Compound	Symmetry	Method	Orientationally averaged linear TEC α at room temperature (GGA-PBEsol) [10⁻⁶/K]	Thermodynamic Gruneisen parameter γ_th from PBEsol at room temperature
NaInBi2	P4/mmm	PBEsol, quasi-harmonic to first order	26.9	2.13